crystal, space group, system, method, remark, "speed of sound (longitudinal, polycrystalline) [km/s]", transverse sound velocity vt of the polycrystalline aggregate [km/s], Debye temperature from elastic constants [K]
orthorhombic Ti3GaAl2, Cmmm, -, DFT (PBEsol), -, 6.818, 3.927, 520.4
monoclinic In3AlGaSb5, Cm, -, PET-MAD-S 1.6+D3(BJ) (machine-learned potential), -, 3.764, 2.056, 215.1
orthorhombic InGa2Sb2P, Cmc21, -, PET-OMAD-S (machine-learned potential), -, 4.058, 2.241, 247.4
tetragonal Mn2FeSn, P4/mmm, -, DFT (PBEsol), -, 5.662, 3.149, 441.3
orthorhombic LaPdGa2Si, Imm2, -, DFT (PBEsol), -, 4.783, 2.540, 319.7
cubic Sc2RuNi, Fm-3m, -, PET-OMat-S (machine-learned potential), -, 5.473, 2.836, 373.4
monoclinic MgCd2C3N6, C2/m, -, DFT (PBEsol), -, 5.690, 2.526, 367.5
Al4NP3, Cm, -, SOGGA, -, 8.105, 4.413, 566.5
cubic Ba2AlNbO6, Fm-3m, -, SevenNet-0 (machine-learned potential), -, 6.490, 3.605, 506.1
orthorhombic Y2Ir2Ag, Immm, -, DFT (PBEsol), -, 4.040, 1.858, 229.0
cubic LiScAuGa, F-43m, -, PET-OMat-S (machine-learned potential), -, 4.319, 2.356, 306.6
orthorhombic YLa2Al2, Cmmm, -, DFT (PBEsol), -, 3.757, 2.005, 216.7
cubic MgLa3O, Pm-3m, -, DFT (PBEsol), -, 4.262, 2.413, 270.8
monoclinic MoP2, C2/m, -, DFT (PBEsol), -, 7.719, 4.549, 618.4
orthorhombic ScAu4In, Cmmm, -, DFT (PBEsol), -, 3.599, 1.642, 210.2
cubic IrCoZnGa, F-43m, -, MACE-MPA-0 (machine-learned potential), -, 4.814, 2.364, 334.4
tetragonal TaNb2IrNi2, I4/mmm, -, DFT (PBEsol), -, 5.089, 2.436, 334.5
ZrCo4Cu, F-43m, -, SevenNet-l3i5 (machine-learned potential), -, 4.995, 2.146, 308.3
cubic YbPdLi4, F-43m, -, DFT (PBEsol), -, 2.814, 1.042, 136.0
MoZrTa2Si2, Fmm2, -, DFT (PBEsol), -, 5.807, 3.245, 426.1
cubic Ti6Ga2O, Fm-3m, -, PET-OMAD-S (machine-learned potential), -, 5.926, 3.018, 414.1
cubic TaPt3, Pm-3m, -, SevenNet-l3i5 (machine-learned potential), -, 4.208, 1.697, 226.9
monoclinic K2AlGaS4, C2, -, DFT (PBEsol), -, 3.571, 2.015, 224.4
orthorhombic YScB4, Pmmm, 1 + 1 superlattice, DFT (PBEsol), -, 9.592, 6.194, 913.8
cubic Hf3ZrN, Pm-3m, -, PET-OMAD-S (machine-learned potential), -, 4.242, 2.214, 281.8
Ag3AuSn, Cm, -, DFT (PBEsol), -, 3.501, 1.453, 187.2
orthorhombic Cs4Ag2TaNbSe8, F222, -, DFT (r2SCAN), -, 2.246, 1.200, 120.6
MgZn3Si4As8, P1, -, DFT (PBEsol), -, 5.240, 2.924, 346.9
cubic MnPt7, Fm-3m, -, DFT (PBEsol), not the ground state, 4.388, 2.102, 286.3
TaMn4Rh, F-43m, -, PET-OMat-S (machine-learned potential), -, 5.732, 2.987, 428.4
CaYGaSi, Amm2, -, DFT (PBEsol), -, 5.551, 3.341, 387.1
cubic RuSe2, Pa-3, -, PET-OMAD-S (machine-learned potential), -, 5.787, 3.483, 443.9